nitrogen substituting for oxygen in amorphous InGaZnO₄ generated with a cooling rate of 270 K/ps, at an O site originally bonded to Ga at 1.82 Å, In at 2.13 Å, In at 2.18 Å by DFT (r2SCAN) (remark: a learned potential made the glass; not checked against measurements, and a related check on crystals missed; one site in one model) → reaction energy of filling the O vacancy (negative if favourable) (from ½N2, charge 0 when empty and -1 when filled, Fermi level at the conduction band minimum) 0.84 eV, reaction energy of filling the O vacancy (negative if favourable) (from ½N2, charge +2 when empty and -1 when filled, Fermi level at the conduction band minimum) 1.02 eV